First-principles data

Task: estimate the HSE06 result for CdBaOTe (space group P6₃mc).
Answer: calculated bandgap 2.58 eV

Q: What does r²SCAN give for GdRaSi₄N₇ (space group P6₃mc)?
A: The magnetic moment is 0.54 Bohr magnetons per atom.

Task: estimate the r²SCAN result for Ni₂SrP₄ (space group I4/mmm).
Answer: E_f -0.73 eV per atom

Q: What does r²SCAN give for U₅Ge₄ (space group P6₃/mcm)?
A: The electronic density of states N(E_F) with SO coupling is 1.14 per eV per atom.

Task: estimate the r²SCAN+rVV10 result for C₁₅H₁₂ClNO₂ (space group C2).
Answer: stiffness matrix element C11 20.8 GPa, stiffness matrix element C12 8.4 GPa, stiffness matrix element C13 7.8 GPa, stiffness matrix element C22 12.0 GPa, stiffness matrix element C23 9.2 GPa and stiffness matrix element C33 30.6 GPa

Q: What does r²SCAN+rVV10 shifted to the HSE06 gap give for ordered Hf₀.₇₅Ti₀.₂₅Se₂ (space group R-3m)?
A: The RI at 589 nm (polarization ⊥ c) is 4.89 and the index of refraction along c at a wavelength of 589 nm is 3.44.

Q: What does r²SCAN give for Ba2CuZn2P3 (space group P63/mmc)?
A: The shear elastic modulus is 42.6 GPa, the Young's modulus is 105 GPa, the Poisson coefficient is 0.23, the mass density is 5.17 g/cc, the K is 64.5 GPa and the universal elastic anisotropy (A_U) is 0.06.

Q: What does r²SCAN+rVV10 give for Mg₂Cs₂Po₃ (space group C2/m)?
A: The hole effective mass along b is 0.43 m₀, the hole effective mass m_h* at 19° from the (100) normal is 4.4 m₀ and the hole band mass in a direction inclined at 19° to [001] is 7.4 m₀.